{"compound": "(100)-oriented HfTa2N surface", "space_group": "P4/nmm, #129", "system": "6.5 Å film", "method": "HSE06", "remark": "doubtful: it includes the strain energy of another functional's geometry", "surface energy [J/m2]": 2.7}
{"compound": "In2Ag2Au2BiSb", "space_group": "Amm2, #38", "method": "rMS-RPBEl", "remark": "doubtful: it includes the strain energy of another functional's geometry", "energy of mixing from In2Au4BiSb and In2Ag4BiSb in the Amm2 structure [meV/atom]": -1.181}